[transition-state theory on optB88-vdW//r2SCAN+rVV10] amorphous SiO₂ with 4.1 OH/nm², reaction benzaldehyde → C7H6O* (in which the surface's O-Si bond parts), 1.45 nm² cell, gas at 10 Pa (remark: r2SCAN+rVV10 missed its lab check on sticking probabilities; one patch of a glass that a learned potential made; the slab has a lower form): lg(r_net / s⁻¹) per site, competing pathways excluded, T = 150 °C = -12.8, lg(r_net / s⁻¹) per site, competing pathways excluded, T = 250 °C = -8.6, lg(r_net / s⁻¹) per site, competing pathways excluded, T = 350 °C = -7.4, lg(r_net / s⁻¹) per site, competing pathways excluded, T = 450 °C = -6.9